[r2SCAN+U] Rb3Sr2UO6 [C2/m]: m*_DOS (electrons) = 1.7 m0, Nc at 300 K = 5.5e+19 per cm³, energy separation to the next conduction band of the same spin = 0.15 eV, energy distance to the bottom of the conduction band of opposite spin = 0.16 eV, hole DOS effective mass = 22 m0, valence band effective density of states Nv at 300 K = 2.7e+21 per cm³
[r2SCAN+rVV10] ordered LiSr0.5Ca0.5Sb [P-3m1, #164]: m*_DOS (electrons) = 1.2 m0, Nc at 300 K = 3.3e+19 per cm³, ΔE to next CB = 0.98 eV, effective mass of a hole (m*h) = 0.24 m0, hole DOS effective mass = 0.33 m0, valence band effective density of states Nv at 300 K = 4.7e+18 per cm³
[r²SCAN] Rb2ZrF6 [Cmcm]: m*_DOS (electrons) = 20 m0, Nc at 300 K = 2.3e+21 per cm³, ΔE to next CB = 0.00 eV, effective mass of a hole (m*h) = 21 m0, hole DOS effective mass = 18 m0, valence band effective density of states Nv at 300 K = 1.9e+21 per cm³
[r²SCAN] Hf2N2Se [P63/mmc]: m*_DOS (electrons) = 0.72 m0, Nc at 300 K = 1.5e+19 per cm³, ΔE to next CB = 0.43 eV, effective mass of a hole (m*h) = 0.46 m0, hole DOS effective mass = 0.47 m0, valence band effective density of states Nv at 300 K = 8.1e+18 per cm³
[r2SCAN+U] Tl2NiCrF6 [I4/mmm, #139]: m*_DOS (electrons) = 0.66 m0, Nc at 300 K = 1.3e+19 per cm³, energy separation to the next conduction band of the same spin = 0.45 eV, effective mass of a hole (m*h) = 2.6 m0, hole DOS effective mass = 6.4 m0, valence band effective density of states Nv at 300 K = 4.1e+20 per cm³
[r2SCAN+rVV10] Ca2Al2Se5 [P-3m1]: m*_DOS (electrons) = 0.25 m0, Nc at 300 K = 3.1e+18 per cm³, ΔE to next CB = 0.26 eV, effective mass of a hole (m*h) = 1.1 m0, hole DOS effective mass = 2.3 m0, valence band effective density of states Nv at 300 K = 8.9e+19 per cm³
[r2SCAN+U+rVV10] Fr2NiBr5 [I4mm, #107]: m*_DOS (electrons) = 2.8 m0, Nc at 300 K = 1.2e+20 per cm³, energy separation to the next conduction band of the same spin = 4.68 eV, energy distance to the bottom of the conduction band of opposite spin = 1.56 eV, effective mass of a hole (m*h) = 2.0 m0, hole DOS effective mass = 3.1 m0
[r²SCAN] K2CuCr2O8·2H2O [P-1]: m*_DOS (electrons) = 20 m0, Nc at 300 K = 2.3e+21 per cm³, energy separation to the next conduction band of the same spin = 0.80 eV, hole DOS effective mass = 22 m0, valence band effective density of states Nv at 300 K = 2.5e+21 per cm³, valence-band separation Ev1 − Ev2 within the VBM spin channel = 0.34 eV